Formula & Case & Method & Remark & Mo 3d5/2 core-level binding energy relative to E$_F$ (calibrated against one experimental peak) [eV] & Mo 3d5/2 BE shift from the substrate signal [eV] \\
\hline
bare Mo(110) slab & surface Mo atom (bonded to H and 10 Mo, and to Al of the adsorbate; level with the adsorbate-free surface's top heavy atom; one of 3 alike) beside intact adsorbed AlH3(NMe3), adsorbed at an areal density of 0.89/nm² & RPBE ΔSCF on r2SCAN+rVV10 geometries & its lab check passed, but had no case like this; at best metastable, as a reacted form is lower & 227.63 & -0.27 \\